Simulation summary

formula & symmetry & system & theory & remark & surface formation energy [J/m²] \\
\hline
CrIr2 & Cmcm & (001) surface, 10.6 Å film & PET-OMat-S (machine-learned potential) & - & 2.4 \\
La3Pt4Ge2 & C2/m & (001) surface, 16.5 Å film & DFT-r2SCAN & - & 0.9 \\
BaWN3 & C2/m & (001) surface, 12.4 Å film & mBEEF & doubtful: it includes the strain energy of another functional's geometry & 1.0 \\
orthorhombic SrMg2Rh & Cmcm, orthorhombic & (001) facet, 16.0 Å film & DFT (LDA) & doubtful: it includes the strain energy of another functional's geometry & 0.8 \\
orthorhombic CaPtP & Pmc2_1, orthorhombic & (110) facet, 3.8 Å film & DFT-r2SCAN & - & 1.1 \\
Pd3Sn4 & R-3m & (10-11) surface, 7.3 Å film & SevenNet-0 (machine-learned potential) & - & 0.4 \\
orthorhombic CdTe & Pnma, orthorhombic & (001) facet, 15.3 Å film & SevenNet-0 (machine-learned potential) & - & 0.1 \\
monoclinic Sn3Se4 & C2/m, monoclinic & (110) facet, 3.8 Å film & optB86b-vdW & doubtful: it includes the strain energy of another functional's geometry & 0.5 \\